Within r²SCAN, Ag3 Br3 I1 Na1 [Cm] is found to have a me* of 0.29 m_0. Within LDA, Cs2HgGeSe4 [I-4] is found to have a me* of 0.28 m_0. SrMg5As4 [P-3m1] was studied in r²SCAN, where its me* equals 0.40 m_0. La2 Se4 Sr1 [Fd3̄m] was studied in r2SCAN+D3(BJ), where its me* equals 0.63 m_0. Al2 Ga1 N3 [P3̄m1] was studied in LDA, where its me* equals 0.36 m_0. Within r²SCAN, Ca1 Ga4 O10 Pb3 [P1] is found to have a me* of 0.43 m_0. Cu2 Mg1 Se1 Si1 Te3 [Cm] was studied in PBEsol+U (remark: doubtful), where its me* equals 0.14 m_0. Within WC, Cl2 Hf1 I4 Rb2 [C2/m] (remark: doubtful) is found to have a me* of 1.42 m_0. Pb3HgSTe3 [R3m] was studied in HSE06, where its me* equals 0.19 m_0. Sr2H2O2ClBr [P3m1] was studied in r²SCAN, where its me* equals 0.40 m_0. Within HSE06, Ba2MgCrO6 [Fm-3m] is found to have a me* of 1.10 m_0. Cl1 F2 Rb1 [R3̄m] was studied in MS1, where its me* equals 1.36 m_0.